Calculated properties

LuMgBC₂ in I4̄m2, #119 | r²SCAN | mean atomic volume: 16.9 Å³/atom
SrSiF₆ (strontium silicofluoride) in R3̄m, #166 | r2SCAN0 | calculated smallest direct gap: 11.64 eV | density: 4.16 g/cc | energy above the lowest-energy combination of other phases: -117 meV per atom
NaLaSe2 in R-3m | r²SCAN | mean atomic volume: 28.5 Å³/atom
tetragonal dimagnesium cobalt pentahydride | G0W0@r2SCAN | offset of the lowest direct bandgap above the fundamental bandgap in one-shot GW before excitonic corrections: 1.28 eV